First-principles data

Task: estimate the r2SCAN shifted to the HSE06 gap result for V2Ca2BaO8 [R-3].
Answer: refractive index at 589 nm (E ⊥ c) 2.01 and refractive index for 589 nm light polarised parallel to the c-axis 2.04

Q: What does r2SCAN shifted to the HSE06 gap give for Ba2Ta2O7 [Cmcm]?
A: The na(589 nm) is 2.07, the refractive index along the b axis at 589 nm is 2.05 and the refractive index for 589 nm light polarised parallel to the c-axis is 2.13.

Task: estimate the r2SCAN shifted to the HSE06 gap result for CuScOS [P4/nmm].
Answer: refractive index at 589 nm (E ⊥ c) 2.91 and refractive index for 589 nm light polarised parallel to the c-axis 2.83

Task: estimate the r2SCAN+U shifted to the HSE06 gap result for MoZnTlF6 [Imma].
Answer: na(589 nm) 1.68, refractive index along the b axis at 589 nm 1.68 and refractive index for 589 nm light polarised parallel to the c-axis 1.66